SrInON (Pca2_1) by Boltzmann equation in r2SCAN => proportion of κ_L due to wave-like phonon tunnelling at 300 K (Boltzmann equation, r2SCAN) 5.27 %, ratio of maximum to minimum directional lattice thermal conductivity at 300 K from the Boltzmann transport equation with the r2SCAN functional 1.98, 300 K lattice thermal conductivity (LTC) in the lowest-κ direction from r2SCAN Boltzmann transport calculations 4.51 W/(m K), average frequency-normalised phonon linewidth at 300 K (Boltzmann transport, r2SCAN) 1.78 %, orientationally averaged κ_lat at 300 K from r2SCAN 6.44 W/(m K)
chalcopyrite AgAlTe2 by Boltzmann equation in r2SCAN+rVV10 => proportion of κ_L due to wave-like phonon tunnelling at 300 K (Boltzmann equation, r2SCAN) 5.58 %, ratio of maximum to minimum directional lattice thermal conductivity at 300 K from the Boltzmann transport equation with the r2SCAN functional 1.11, 300 K lattice thermal conductivity (LTC) in the lowest-κ direction from r2SCAN Boltzmann transport calculations 1.43 W/(m K), average frequency-normalised phonon linewidth at 300 K (Boltzmann transport, r2SCAN) 2.72 %, directionally averaged lattice thermal conductivity κ_L at 300 K from the r2SCAN phonon BTE 1.53 W/(m K)
chalcopyrite LiAlTe2 by Boltzmann equation in r2SCAN => proportion of κ_L due to wave-like phonon tunnelling at 300 K (Boltzmann equation, r2SCAN) 1.31 %, ratio of maximum to minimum directional lattice thermal conductivity at 300 K from the Boltzmann transport equation with the r2SCAN functional 1.34, lowest directional κ_L at 300 K (r2SCAN) 6.41 W/(m K), average frequency-normalised phonon linewidth at 300 K (Boltzmann transport, r2SCAN) 1.13 %, directionally averaged lattice thermal conductivity κ_L at 300 K from the r2SCAN phonon BTE 7.14 W/(m K)
CaLa4Si3O13 (P6_3) by Boltzmann equation in r2SCAN => proportion of κ_L due to wave-like phonon tunnelling at 300 K (Boltzmann equation, r2SCAN) 28.23 %, ratio of maximum to minimum directional lattice thermal conductivity at 300 K from the Boltzmann transport equation with the r2SCAN functional 1.13, 300 K lattice thermal conductivity (LTC) in the lowest-κ direction from r2SCAN Boltzmann transport calculations 1.80 W/(m K), average frequency-normalised phonon linewidth at 300 K (Boltzmann transport, r2SCAN) 2.79 %, orientationally averaged κ_lat at 300 K from r2SCAN 1.88 W/(m K) [experiment: CaLa4Si3O13 (P63/m): thermal conductivity 1.9 W/(m K) (single crystal, along a)]
Gd5Y3O12 (I2_12_12_1) by Boltzmann equation in r2SCAN => proportion of κ_L due to wave-like phonon tunnelling at 300 K (Boltzmann equation, r2SCAN) 5.79 %, average frequency-normalised phonon linewidth at 300 K (Boltzmann transport, r2SCAN) 1.48 %
AgCuHgSnTe4 (I-4) by Boltzmann equation in r2SCAN => proportion of κ_L due to wave-like phonon tunnelling at 300 K (Boltzmann equation, r2SCAN) 4.60 %, average frequency-normalised phonon linewidth at 300 K (Boltzmann transport, r2SCAN) 4.13 %
ZnTe by Boltzmann equation in r2SCAN+rVV10 => proportion of κ_L due to wave-like phonon tunnelling at 300 K (Boltzmann equation, r2SCAN) 0.71 %, ratio of maximum to minimum directional lattice thermal conductivity at 300 K from the Boltzmann transport equation with the r2SCAN functional 1.00, 300 K lattice thermal conductivity (LTC) in the lowest-κ direction from r2SCAN Boltzmann transport calculations 20.51 W/(m K), average frequency-normalised phonon linewidth at 300 K (Boltzmann transport, r2SCAN) 1.07 %, directionally averaged lattice thermal conductivity κ_L at 300 K from the r2SCAN phonon BTE 20.51 W/(m K), direction-averaged lattice thermal conductivity κ_L for 20 nm grains at 300 K from dispersion-corrected r2SCAN 3.12 W/(m K) [experiment: thermal conductivity 0.18 W/(cm K), or 18 W/(m K) (300 K, lattice part)]
spinel Y2MgSe4 by Boltzmann equation in r2SCAN => proportion of κ_L due to wave-like phonon tunnelling at 300 K (Boltzmann equation, r2SCAN) 3.17 %, ratio of maximum to minimum directional lattice thermal conductivity at 300 K from the Boltzmann transport equation with the r2SCAN functional 1.00, 300 K lattice thermal conductivity (LTC) in the lowest-κ direction from r2SCAN Boltzmann transport calculations 5.96 W/(m K), average frequency-normalised phonon linewidth at 300 K (Boltzmann transport, r2SCAN) 1.05 %, orientationally averaged κ_lat at 300 K from r2SCAN 5.96 W/(m K)
wurtzite ZnSe (P6_3mc) by Boltzmann equation in r2SCAN => proportion of κ_L due to wave-like phonon tunnelling at 300 K (Boltzmann equation, r2SCAN) 0.31 %, ratio of maximum to minimum directional lattice thermal conductivity at 300 K from the Boltzmann transport equation with the r2SCAN functional 1.06, 300 K lattice thermal conductivity (LTC) in the lowest-κ direction from r2SCAN Boltzmann transport calculations 16.56 W/(m K), average frequency-normalised phonon linewidth at 300 K (Boltzmann transport, r2SCAN) 0.92 %, directionally averaged lattice thermal conductivity κ_L at 300 K from the r2SCAN phonon BTE 16.89 W/(m K), direction-averaged κ_L (r2SCAN, 300 K, 20 nm grains) 3.85 W/(m K) [experiment: ZnSe (F-43m): thermal conductivity 18 W/(m K) (300 K, CVD material)]
CuIn2AsTe2 (I-4m2) by Boltzmann equation in r2SCAN+rVV10 => proportion of κ_L due to wave-like phonon tunnelling at 300 K (Boltzmann equation, r2SCAN) 0.90 %, ratio of maximum to minimum directional lattice thermal conductivity at 300 K from the Boltzmann transport equation with the r2SCAN functional 1.50, 300 K lattice thermal conductivity (LTC) in the lowest-κ direction from r2SCAN Boltzmann transport calculations 6.48 W/(m K), average frequency-normalised phonon linewidth at 300 K (Boltzmann transport, r2SCAN) 1.36 %, directionally averaged lattice thermal conductivity κ_L at 300 K from the r2SCAN phonon BTE 8.65 W/(m K)
Na2MnCl4 (Pbam) by Boltzmann equation in r2SCAN => proportion of κ_L due to wave-like phonon tunnelling at 300 K (Boltzmann equation, r2SCAN) 32.11 %, average frequency-normalised phonon linewidth at 300 K (Boltzmann transport, r2SCAN) 7.62 %
baddeleyite-type NbON (P2_1/c) by Boltzmann equation in r2SCAN => proportion of κ_L due to wave-like phonon tunnelling at 300 K (Boltzmann equation, r2SCAN) 1.98 %, ratio of maximum to minimum directional lattice thermal conductivity at 300 K from the Boltzmann transport equation with the r2SCAN functional 1.09, lowest directional κ_L at 300 K (r2SCAN) 18.9 W/(m K), average frequency-normalised phonon linewidth at 300 K (Boltzmann transport, r2SCAN) 1.02 %, directionally averaged lattice thermal conductivity κ_L at 300 K from the r2SCAN phonon BTE 19.72 W/(m K)